DFT results

RuY₂ (Pnma, No. 62), (001) surface plane by r2SCAN meta-GGA (remark: on (001), next to Ru and Y) → r2SCAN dissociative adsorption energy of CH₄ (adjacent fragments) -0.52 eV
Cu₂InY₂ (P4/mbm, No. 127) by r2SCAN meta-GGA → minimum site-exchange energy of two unlike atoms 1.36 eV
YZr2Pd9 (P4/mmm) by r2SCAN meta-GGA → particle elongation (Gibbs–Wulff construction) 1, ECS flatness 1.09, Wulff-shape surface energy Σγ_hkl A_hkl/ΣA_hkl 1.832 J/m2, formation energy of a 5 nm nanoparticle -0.637 eV atom⁻¹, particle sphericity from the Wulff construction 0.95
Ca₂N₂Pt (I4/mmm, No. 139) by r2SCAN meta-GGA → ΔEf -0.87 eV atom⁻¹
Mg4ZnSe5 (Cmc21) by HSE06 hybrid DFT → calculated direct gap Eg^dir 3.43 eV
CrNaSe₂ (R3̄m, No. 166) by r2SCAN+rVV10 → modulus of elasticity in shear 36 GPa, E 89 GPa
CrNi6In (P4/mmm) by r2SCAN meta-GGA → particle elongation (Gibbs–Wulff construction) 1, ECS flatness 1.16, Wulff-shape surface energy Σγ_hkl A_hkl/ΣA_hkl 1.92 J/m2, formation energy of a 5 nm nanoparticle 0.173 eV atom⁻¹, particle sphericity from the Wulff construction 0.93, relative area of the {001} form in the equilibrium morphology 15.1 %
LaMgPd (P6̄2m, No. 189) by r2SCAN meta-GGA → magnetization M 0.00 μB/atom
In₃N₂Sc₇ (I4/mmm, No. 139) by r2SCAN meta-GGA → incompressibility 93 GPa
ZrMn2 (P63/mmc) by r2SCAN meta-GGA → average volume per atom 16.6 Å³ per atom
Fe₆InN₂Zn (Fm3̄m, No. 225) by DFT (PBEsol) → average volume per atom 10.7 Å³ per atom
NO₆Ta₃ (Cm, No. 8) by r2SCAN meta-GGA → modulus of elasticity in shear 83 GPa, E 220 GPa